First-principles data

TPSSh gives rhombohedral ordered GeS0.25Te0.75 (R3m) (+1% equibiaxial strain in (0001)) a calculated E_g of 0.62 eV.